Computed values

crystal	symmetry	theory	remark	bulk over shear modulus	longitudinal sound speed [km/s]	transverse sound speed [km/s]	mean sound speed [km/s]	Debye temperature [K]	minimum lattice thermal conductivity [W/(m K)]
BaCuO2	Cmcm	DFT (r2SCAN)	-	2.50	4.54	2.32	2.60	306	0.80
CaLa2GaO	P4/mmm, no. 123	DFT (r2SCAN)	metallic, and in good metals electrons carry most of the heat	1.66	4.65	2.69	2.98	308	0.67
CuMg14CoO16	Pmmm, no. 47	r2SCAN+U	-	1.39	9.10	5.52	6.10	863	2.5
Sr2MnPt2	Immm, no. 71	DFT (r2SCAN)	metallic, and in good metals electrons carry most of the heat	2.12	3.60	1.94	2.16	223	0.50
Ca5Ir	Pnma, no. 62	DFT (r2SCAN)	metallic, and in good metals electrons carry most of the heat	1.63	3.80	2.21	2.45	225	0.44
Y3Zr3IrTe2	P-62m, no. 189	DFT (r2SCAN)	metallic, and in good metals electrons carry most of the heat	1.75	4.44	2.53	2.81	288	0.63
Y3RuAl3Ge2	P-62m, no. 189	DFT (r2SCAN)	metallic, and in good metals electrons carry most of the heat	1.36	5.89	3.59	3.96	436	0.99
VSbO2F6	P-1	r2SCAN+rVV10	-	1.15	2.97	1.89	2.07	264	0.68
K3Ta3O6(BO3)2	P-62m, no. 189	DFT (r2SCAN)	-	2.55	6.75	3.43	3.84	485	1.4
C6H10NNaO9S	P-1	r2SCAN+rVV10	-	2.28	4.45	2.34	2.61	371	1.2
DyPtSn	P-62m, no. 189	DFT (r2SCAN)	metallic, and in good metals electrons carry most of the heat	2.02	4.05	2.21	2.47	264	0.61
AcAuSbH	P3m1, no. 156	DFT (r2SCAN)	-	1.79	3.51	1.99	2.21	233	0.52